Calculated properties

Al5Ga3Ge4O20 in P1
functional: PBEsol+D3(BJ)
mean electron effective mass: 0.36 m_e

La2WN4 in Fddd, no. 70
functional: PBEsol
mean electron effective mass: 0.41 m_e

CsRbK2Sr4Bi4 in I4mm
functional: r2SCAN
mean electron effective mass: 0.19 m_e

Tl2MnCl2Br4 in I4/mmm
functional: r2SCAN
mean electron effective mass: 0.55 m_e

ordered Cd0.5Hg0.5Te in P2_1/c, no. 14, free-standing 2D crystal, 2 ML
functional: rVV10
mean electron effective mass: 0.13 m_e

NiCl2 in P6_3mc, no. 186, free-standing 2D crystal, 2 ML
functional: LDA
remark: doubtful
mean electron effective mass: 1.01 m_e

CsRbPdH4 in P-4n2
functional: r2SCAN
mean electron effective mass: 1.06 m_e

Fr2NaAsBr6 in Fm-3m, no. 225
functional: r2SCAN+D3(BJ)+SOC
mean electron effective mass: 0.43 m_e

ZrTeHI in R3m, no. 160, free-standing 2D crystal, 2 ML
functional: r2SCAN+D3(BJ)
mean electron effective mass: 1.17 m_e

BSe in P-3m1, no. 164
functional: HSE06+D3
mean electron effective mass: 0.35 m_e

K2AuAgO4 in Amm2, no. 38
functional: PBEsol
mean electron effective mass: 1.09 m_e

LiNbRhIn in F-43m
functional: r2SCAN+SOC
remark: doubtful
mean electron effective mass: 0.32 m_e

ScBi2SbSe6 in Cm, no. 8, free-standing 2D crystal, 2 ML
functional: r2SCAN-L
mean electron effective mass: 0.24 m_e

FrNaS in Cmcm, no. 63
functional: TASK
mean electron effective mass: 0.34 m_e

CdMgZn4O6 in Cm
functional: PBEsol
mean electron effective mass: 0.15 m_e

TiS3 in Cmcm, no. 63, free-standing 2D crystal, 1-layer slab
functional: revTPSS
remark: doubtful: the gap is so narrow that the bands may be inverted
mean electron effective mass: 0.55 m_e